r²SCAN molecular dynamics run on fluorinated monoclinic HfO2(001), with 7.6 bridging F per nm², recoil ejection of Hf from the surface, kick along the outward normal to the Hf atom, which has 4 Hf-O and 2 Hf-F bonds to the surface and lies 1.13 Å below the highest atom, 1.06 nm² cell at 0 K, one trajectory after a recoil of 17.35 eV (remark: may be off, as the trajectory didn't conserve energy well) finished: force pulling the Hf back (at 138.08 fs) = 2.36 eV/Å, force pulling the Hf back (at 181.38 fs) = -1.24 eV/Å, force pulling the Hf back (at 225.27 fs) = 0.60 eV/Å, force pulling the Hf back (at 278.78 fs) = 0.19 eV/Å, force pulling the Hf back (at 330.17 fs) = -3.34 eV/Å, force pulling the Hf back (at 371.67 fs) = -0.70 eV/Å